Calculated properties

With r²SCAN+rVV10, we obtain for the band of the antisymmetric C-H stretch of CH3 bonded to Hf (2 modes per cell) at the reacting site after the step O-H* + HfCp2Me2 → O-Hf(C5H5)2Me* + CH4 on (101) surface of α-cristobalite SiO2 with 4.9 Q³ silanols/nm² (cell area 1.6 nm²) (remark: such values missed their lab check in r2SCAN+rVV10; the product may have lower forms) a harmonic wavenumber of the band's lowest mode of 3062 cm-1, a harmonic wavenumber of the band's highest mode of 3077 cm-1, a harmonic wavenumber (as seen by a field normal to the surface) of 3077 cm-1 and a harmonic wavenumber (as seen by a field parallel to the surface) of 3063 cm-1. Calculations on the band of the bend of SiH bonded to three Si (2 modes per cell) at the reacting site before the step O-H* + O-HfCl3* → (O)2HfCl2* + HCl (earlier: HfCl4 binds at O-H and loses Cl as HCl) on (2×1)-reconstructed Si(100) surface with each dimer capped by one OH and one H and all OH on the same side of the row (cell area 1.2 nm²) with r²SCAN+rVV10 yield a harmonic wavenumber of the band's lowest mode of 594 cm-1 and a harmonic wavenumber of the band's highest mode of 619 cm-1.